Formula	System	Theory	Remark	Result
interstitial O in amorphous InGaZnO4 (cooled at 270 K/ps)	at a site where it rests at charge 0 as a peroxide ion, with O bonded to Zn at 2.00 Å, In at 2.09 Å, and O bonded to In at 2.12 Å, Zn at 2.27 Å, Zn at 2.32 Å, Fermi level at the conduction band minimum, against ½O2	HISS	a learned potential made the glass; not checked against measurements, and a related check on crystals missed; a single hole may be bound too weakly; one site in one model; includes a lasting rearrangement of the glass	formation energy (charge -1) -0.82 eV
amorphous SiO2 with 4.1 OH per nm²	reaction O-H* + Mo(cht)(CO)3 → O-Mo(CO)3(cht·H)* (Mo(cht)(CO)3 = tricarbonyl(cycloheptatriene)molybdenum) at a full inhibitor layer of bis(dimethylamino)dimethylsilane (bound by SiMe2(NMe2)2 + H* → SiC4H12N* + C2H7N; 2.1 per nm²), less one molecule per cell,, 1.45 nm² cell	r2SCAN+rVV10	one patch of a glass that a learned potential made; the reference layer relaxed to a lower form; the slab has a lower form	reacting H-C distance at the transition state 1.26 Å; reacting Mo-O distance at the transition state 3.07 Å; reacting O-H distance at the transition state 1.46 Å; reacting Mo-C distance at the transition state 2.52 Å